Simulation summary

formula  space group  functional  remark  HSE06 mean altermagnetic band splitting [eV]
NaCrOF2  C2/c  a test of r2SCAN's magnetic order (no splitting calculated)  -  0.000
trirutile LiFe2F6  P4_2nm  a study of an altermagnet's splitting in HSE06 (with r2SCAN+U's k-mesh correction)  -  0.005
PbVO3  Pnma  a study of an altermagnet's splitting in HSE06 (with r2SCAN+U's k-mesh correction)  from a coarse k-mesh  0.011
Mn3OF5  C2/m  a test of r2SCAN+U's magnetic order (no splitting calculated)  -  0.000
GaRuO4  P2/c  a test of r2SCAN's magnetic order (no splitting calculated)  -  0.000
Ca2NiH5  Pmn2_1  a study of an altermagnet's splitting in HSE06 (with r2SCAN's k-mesh correction)  from a coarse k-mesh  0.032
Tl2ReCl6  Fm-3m  a test of r2SCAN+rVV10's magnetic order (no splitting calculated)  -  0.000
CaIrO3-type sodium nickel fluoride  -  a study of an altermagnet's splitting in HSE06 (with r2SCAN+U's k-mesh correction)  from a coarse k-mesh  0.003
LiCuFeF6  P4_2nm  a test of r2SCAN's magnetic order (no splitting calculated)  -  0.000
MgVMoO4  C2221  a study of an altermagnet's splitting in HSE06 (with r2SCAN+U's k-mesh correction)  from a coarse k-mesh  0.027
Na2Co2SnSe5  C2  HSE06  -  0.076
TiCl3 (titanium trichloride)  Fddd  a study of an altermagnet's splitting in HSE06 (with r2SCAN+U+rVV10's k-mesh correction)  -  0.027